Simulation summary

Q: What does HSE06-D3(BJ)//r2SCAN+rVV10 give for the reaction O-H* + Sn(NMe2)4 → O-Sn(NMe2)3* + HNMe2 (first ligand exchange) on hydroxylated wurtzite ZnO(0001) with 5.6 bridging OH/nm² (surface supercell of 1.08 nm²) (remark: not checked against measurements; the polar slab has an unscreened field)?
A: The adsorption energy prior to reaction, negative for binding is -2.38 eV, the energy change on going from the separated reactants to the separated products is -1.90 eV, the reaction energy from separated reactants to separated products, best site found is -2.24 eV, the reaction energy ΔE, separated reactants → adsorbed products (before desorption) is -2.64 eV and the desorption energy E<sub>des</sub> (gaseous product) is 0.74 eV.